First-principles data

amorphous InGaZnO4 generated with a cooling rate of 270 K/ps, O atom (bonded to 3 In and 1 Zn; to 3 In and 2 Zn without the defect; 3.17 Å from the defect) at interstitial H (charge -1; as a hydroxyl; nearest metals Zn at 2.2 Å, Zn at 2.3 Å, In at 2.5 Å, In at 2.6 Å and In at 2.7 Å) by HSE06 on r2SCAN geometries (remark: such values missed their lab check; a learned potential made the glass; metals trap two of the electrons, and in HSE06 such forms are almost never as stable as charge +1; includes a lasting rearrangement of the glass) => NQCC C_Q for ¹⁷O 2.04 MHz
gaseous Mo(NMe2)4, name: tetrakis(dimethylamido)molybdenum by ωB97M-V//ωB97X-D3(BJ) (remark: not checked against measurements; spin-contaminated; the ion is at best metastable) => vertical detachment energy (VDE) of the anion 0.52 eV
SiH2Cl2 adsorbed on bare α-MoO3(010), coverage 0.77 per nm², reacted: split into SiHCl2 (on O) and H (on O), 1 Si-H bond opened by RPBE-D3//r2SCAN+rVV10 (remark: not checked against measurements; electrons probably enter the slab's conduction band, so it's sensitive to the cell and method; other products may be lower) => adsorption energy with surface reaction, referenced to the gas-phase molecule (exothermic negative) -1.54 eV
wurtzite gallium nitride (space group P6_3mc), point defect Ta_i, energetically preferred configuration in each charge state by DD-r2SCAN (remark: the same atoms are lower as another defect; not checked against measurements) => ΔV_rel (q = +2, E_F = E_V) 22.3 Å^3, V_rel (q = +2, E_F = CBM) 34.4 Å^3, strain derivative of the defect formation energy, dE_f/dε, for biaxial tension in the (001) plane, q = +2, E_F at the VBM -464 meV/%, dE_f/dε for uniaxial stress ∥ [100] (ε > 0 in tension, q = +2, E_F = E_VBM, min. over orientations) -165 meV/%, max. dE_f/dε over orientations (uniaxial stress ∥ [100], tensile ε > 0, q = +2, E_F = E_VBM) -152 meV/%
free-standing (010) slab of monoclinic (P21/c) Hf0.5Zr0.5O2 with 8 cation layers, alternating Hf/Zr atomic layers, clean surfaces by r2SCAN+rVV10 (remark: not checked against measurements) => cation layer 1–2 spacing (numbering from the higher-E_vac side) 2.395 Å, cation layer 2–3 spacing (numbering from the higher-E_vac side) 2.648 Å, cation layer 3–4 spacing (numbering from the higher-E_vac side) 2.592 Å, cation layer 4–5 spacing (numbering from the higher-E_vac side) 2.615 Å, cation layer 5–6 spacing (numbering from the higher-E_vac side) 2.592 Å, cation layer 6–7 spacing (numbering from the higher-E_vac side) 2.644 Å
ZrO2 in the antipolar Pbca phase with Ca substituting on 3.12% of cation sites and O-site vacancies on 1.56% (compensating) plus 1.56% (uncompensated) of O sites, σ = 0, single SQS configuration, Zr31CaO62 by r2SCAN (remark: not checked against measurements) => calculated band gap E_g (counting any defect levels) 1.7 eV
Ru_Mo in a-Mo2C, mean of the per-site values by r2SCAN (remark: not checked against measurements; a learned potential made the glass) => substitution energy with bulk Ru and bulk Mo as reference states 0.25 eV
cubic yttrium oxide (space group Ia-3), point defect V_O, overall spin moment 0 μB when the defect charge is 0, 1 μB when it is -1 by HISS => ΔQ (0/-1) 2.04 amu^½ Å, maximum ionic displacement between the 0 and -1 charge states 0.10 Å
a-HfO2 slab with 6.7 surface OH per nm², inhibitor layer of 2,2,6,6-tetramethyl-3,5-heptanedione (enol) (bound by Hthd + OH* → C11H19O2* + H2O), 1.19 nm² supercell by HSE06-D3(BJ)//r2SCAN+rVV10 (remark: r2SCAN+rVV10 missed its lab check on layers' densities and losses; one patch of a glass that a learned potential made) => reaction energy per molecule for raising the grafting density from 0 to 0.8 nm⁻² -0.93 eV, reaction energy per molecule for raising the grafting density from 0.8 to 1.7 nm⁻² -0.97 eV, reaction energy per molecule for raising the grafting density from 1.7 to 2.5 nm⁻² 2.01 eV
gaseous W(CO)2(PH3)⁺, doublet, cation of: dicarbonyl(phosphine)tungsten by r2SCAN-D4//ωB97X-D3(BJ) (remark: a ground state's spin is unsure) => electronic spin-state splitting E_quartet − E_doublet 0.25 eV
amorphous In2O3, O atom (bonded to 4 In at 2.19 to 2.40 Å), defect-free, quenched sample 2 by r2SCAN with semicore states (remark: such values missed their lab check; a learned potential made the glass) => NQCC C_Q for ¹⁷O 2.48 MHz
gas-phase dissociative electron attachment e⁻ + HfCp2(OMe) → HfCp2⁻ + OCH3 by ωB97M-V//ωB97X-D3(BJ) (remark: not checked against measurements) => thermochemical threshold at 0 K 4.97 eV